Calculated properties

With r²SCAN, we obtain for Li4UTi3S8 [R-3m] an average QTAIM atomic volume of Li of 3.7 Å³, an average QTAIM atomic volume of U of 18.3 Å³, an average QTAIM atomic volume of Ti of 10.2 Å³ and an average QTAIM atomic volume of S of 27.0 Å³. Calculations on Mg2Ni3Zn [P6_3/mmc] with r²SCAN yield a lowest plasmon frequency of 11.77 eV. Calculations on Sr3Pd2Au2Ge4 [Immm] with r²SCAN yield an electric field gradient V_zz at Au of 35.9 ×10²¹ V/m² and an asymmetry parameter of the electric field gradient at Au of 0.29. With r2SCAN+SOC, we obtain for MnTaTe4 [P2/m] an anisotropy constant K of 0.54 MJ/m³, an E_MCA of 0.56 meV per magnetic atom, an anisotropy field B_a of 4.8 T, a magnetic hardness parameter of 2.93 and a theoretical limit of the magnetic energy product (BH)_max of 16 kJ/m³.